YSc<sub>2</sub>AlN<sub>4</sub> [R-3m], (10-10)-plane biaxial strain: +0.8% by HSE06 hybrid DFT -> computed smallest direct gap 2.314 eV, energy difference ΔE with respect to the unstrained lattice 1.923 meV atom⁻¹, mean in-plane normal stress in the tension-positive convention 3.358 GPa